Computed values

TaWSe2Te2 (P3m1), +0.5% biaxial strain in the (0001) plane / rVV10 / N(E) within ~0.2 eV of EF: 0.531 states/eV per atom / energy relative to the unstrained structure: 0.584 meV/atom / average in-plane normal stress (+ tensile, − compressive): 0.769 GPa
B4NP2Sb (P3m1) / PBEsol / enthalpy of formation: 0.13 eV/atom
Ca2Mg4TeS5 (C2/m) / GAM / enthalpy of formation: -1.08 eV/atom
tetradymite-type Bi2Te2Se (R-3m), +1.8% shear strain between [11-20] and [1-100] / rVV10 / softest optical mode frequency at q = 0 (negative if unstable): 35.81 1/cm